Calculated properties

one Ir adatom on free-standing monolayer 1H-MoS2 with two S vacancies, one per face at the closest possible separation, under 2% biaxial tensile strain / RPBE on r2SCAN+rVV10 geometries (remark: not checked against measurements; leaving the opening costs more) / cross-layer diffusion barrier starting at the landing site 1.05 eV
one Zn atom on free-standing monolayer 1H-MoS2 with Nb in place of one Mo / r2SCAN+rVV10 (remark: not checked against measurements) / cross-layer diffusion barrier starting at the landing site 5.18 eV
one Pt atom on a perfect, vacancy-free 1T-SnS2 ML sheet (freestanding) / r2SCAN+rVV10 (remark: not checked against measurements) / cross-layer diffusion barrier starting at the landing site 2.28 eV
single Na atom on Se-deficient freestanding monolayer GaSe, one Se atom removed from the top surface / RPBE on r2SCAN+rVV10 geometries (remark: not checked against measurements) / Eb(top→bottom) through the sheet, referenced to the landing site 2.94 eV / permeation barrier through the sheet from the lower side, relative to the adsorption site where the atom lands 3.02 eV
one Cu adatom on unsupported monolayer 1H-MoS2 with both S sites of one vertical column occupied by O / r2SCAN+rVV10 (remark: not checked against measurements) / cross-layer diffusion barrier starting at the landing site 3.88 eV
single Li adatom on suspended graphene with one C vacancy, biaxially stretched by 2% / rev-vdW-DF2 on r2SCAN+rVV10 geometries (remark: not checked against measurements) / cross-layer diffusion barrier starting at the landing site 2.38 eV
one Cs atom on free-standing graphene with a 21.8° tilt boundary of pentagons and heptagons / rev-vdW-DF2 on r2SCAN+rVV10 geometries (remark: not checked against measurements; assumes that the spin changes freely) / cross-layer diffusion barrier starting at the landing site 15.44 eV
single Bi atom on freestanding 1H-WS2 monolayer with one S vacancy in the top S layer / HSE06+rVV10 on r2SCAN+rVV10 geometries (remark: not checked against measurements) / Eb(top→bottom) through the sheet, referenced to the landing site 9.33 eV / permeation barrier through the sheet from the lower side, relative to the adsorption site where the atom lands 6.52 eV
one Al atom on free-standing monolayer 1H-MoS2 with one S vacancy in the top face, under 2% biaxial tensile strain / r2SCAN+rVV10 (remark: not checked against measurements; assumes that the spin changes freely) / Eb(top→bottom) through the sheet, referenced to the landing site 3.14 eV / permeation barrier through the sheet from the lower side, relative to the adsorption site where the atom lands 2.52 eV
single Pd atom on freestanding 1H-MoSe2 monolayer with two adjacent Se column vacancies (four Se atoms missing) / HSE06+rVV10 on r2SCAN+rVV10 geometries (remark: not checked against measurements; leaving the opening costs more) / cross-layer diffusion barrier starting at the landing site 0.22 eV
one Ga atom on a suspended graphene membrane with a four-atom pore made by removing one C and the three atoms bonded to it / rev-vdW-DF2 on r2SCAN+rVV10 geometries (remark: not checked against measurements) / cross-layer diffusion barrier starting at the landing site 2.34 eV
individual Au atom on a free-standing 1H-WS2 membrane with a defect cut from its upper face by removing one W and three S atoms bonded to it / r2SCAN+rVV10 (remark: not checked against measurements; from below, a trap on the path costs more to leave; leaving the opening costs more) / Eb(top→bottom) through the sheet, referenced to the landing site 0.39 eV / permeation barrier through the sheet from the lower side, relative to the adsorption site where the atom lands 0.31 eV
one Fe atom on a free-standing 1H-MoTe2 sheet with an O impurity on one Te site of the upper surface / r2SCAN+rVV10 (remark: not checked against measurements; a trap on the path costs more to leave; from below, a trap on the path costs more to leave; assumes that the spin changes freely) / Eb(top→bottom) through the sheet, referenced to the landing site 0.78 eV / permeation barrier through the sheet from the lower side, relative to the adsorption site where the atom lands 0.23 eV
one V atom on a perfect, vacancy-free 1T-PtSe2 ML sheet (freestanding) / HSE06+rVV10 on r2SCAN+rVV10 geometries (remark: not checked against measurements; a trap on the path costs more to leave) / cross-layer diffusion barrier starting at the landing site 0.22 eV
one Cr atom on free-standing graphene with a 21.8° tilt boundary of pentagons and heptagons / HSE06+rVV10 on r2SCAN+rVV10 geometries (remark: not checked against measurements) / cross-layer diffusion barrier starting at the landing site 6.36 eV
one Mo atom on a perfect, vacancy-free 1T-HfS2 ML sheet (freestanding) / rev-vdW-DF2 on r2SCAN+rVV10 geometries (remark: not checked against measurements) / cross-layer diffusion barrier starting at the landing site 2.53 eV
single Al atom on unsupported 1H-phase WSe2 monolayer with one W atom removed / r2SCAN+rVV10 (remark: not checked against measurements; the atom falls into the opening, which then holds it; leaving the opening costs more) / Eb(top→bottom) through the sheet, referenced to the landing site 0.00 eV / permeation barrier through the sheet from the lower side, relative to the adsorption site where the atom lands 0.00 eV
one Zn atom on free-standing pristine monolayer 1T-PtSe2 / RPBE on r2SCAN+rVV10 geometries (remark: not checked against measurements; a trap on the path costs more to leave) / cross-layer diffusion barrier starting at the landing site 1.79 eV
K single atom on free-standing 1L 1H-MoS2 with three S column vacancies about one ring / rev-vdW-DF2 on r2SCAN+rVV10 geometries (remark: not checked against measurements) / cross-layer diffusion barrier starting at the landing site 5.35 eV
one Ag atom on a free-standing 1H-TaS2 sheet with an O impurity on one S site of the upper surface / r2SCAN+rVV10 on rev-vdW-DF2 geometries (remark: not checked against measurements; noisy, as this method makes the sheet falsely magnetic) / Eb(top→bottom) through the sheet, referenced to the landing site 3.91 eV / permeation barrier through the sheet from the lower side, relative to the adsorption site where the atom lands 4.08 eV
single Co atom on a freestanding hexagonal-phase SiO2 bilayer, pristine / RPBE on r2SCAN+rVV10 geometries (remark: not checked against measurements) / cross-layer diffusion barrier starting at the landing site 0.02 eV
one Na atom on free-standing pristine monolayer h-BN / rev-vdW-DF2 on r2SCAN+rVV10 geometries (remark: not checked against measurements) / cross-layer diffusion barrier starting at the landing site 9.27 eV
Zr single atom + 2 V_S (adjacent, both top layer) in free-standing 1H-MoS2 monolayer / HSE06+rVV10 on r2SCAN+rVV10 geometries (remark: not checked against measurements) / Eb(top→bottom) through the sheet, referenced to the landing site 4.07 eV / permeation barrier through the sheet from the lower side, relative to the adsorption site where the atom lands 1.18 eV
single Ta atom on freestanding 1T-ZrS2 monolayer with two S vacancies at nearest sites on opposite faces / r2SCAN+rVV10 (remark: not checked against measurements; the empty opening is metastable; a trap on the path costs more to leave) / cross-layer diffusion barrier starting at the landing site 1.31 eV
one Ir atom on free-standing monolayer 1H-TaS2 with O in place of one S of the upper face / rev-vdW-DF2 (remark: not checked against measurements; a trap on the path costs more to leave; from below, a trap on the path costs more to leave) / Eb(top→bottom) through the sheet, referenced to the landing site 1.80 eV / permeation barrier through the sheet from the lower side, relative to the adsorption site where the atom lands 2.22 eV
one Sb atom on free-standing monolayer 1T-PtSe2 with two Se vacancies, one in each face and as close as they can be / HSE06+rVV10 on r2SCAN+rVV10 geometries (remark: not checked against measurements; leaving the opening costs more) / cross-layer diffusion barrier starting at the landing site 1.83 eV
one Ir atom on free-standing monolayer 1T-HfSe2 with two Se vacancies, one in each face and as close as they can be / HSE06+rVV10 on r2SCAN+rVV10 geometries (remark: not checked against measurements; the empty opening is metastable; leaving the opening costs more) / cross-layer diffusion barrier starting at the landing site 1.58 eV
one Mo atom on free-standing monolayer 1H-MoS2 with Re in place of one Mo / RPBE on r2SCAN+rVV10 geometries (remark: not checked against measurements; a trap on the path costs more to leave; assumes that the spin changes freely) / cross-layer diffusion barrier starting at the landing site 1.91 eV
single Au adatom on suspended graphene with one C vacancy, biaxially stretched by 6% / HSE06+rVV10 on r2SCAN+rVV10 geometries (remark: not checked against measurements; leaving the opening costs more) / cross-layer diffusion barrier starting at the landing site 0.41 eV
one Ru atom on a perfect, vacancy-free 1T-SnS2 ML sheet (freestanding) / HSE06+rVV10 on r2SCAN+rVV10 geometries (remark: not checked against measurements; assumes that the spin changes freely) / cross-layer diffusion barrier starting at the landing site 1.79 eV
one Sn atom on free-standing pristine monolayer 1T-HfS2 / RPBE on r2SCAN+rVV10 geometries (remark: not checked against measurements; assumes that the spin changes freely) / cross-layer diffusion barrier starting at the landing site 4.16 eV
one Ni atom on free-standing pristine monolayer 1H-MoS2, at 2% biaxial tension / RPBE on r2SCAN+rVV10 geometries (remark: not checked against measurements) / cross-layer diffusion barrier starting at the landing site 3.03 eV